Rh3AsP [I212121] / SCAN (remark: doubtful: it includes the strain energy of another functional's geometry) / excess enthalpy over a mechanical mixture of P-4m2 Rh3P2 and P-4m2 Rh3As2: 2.129 meV/atom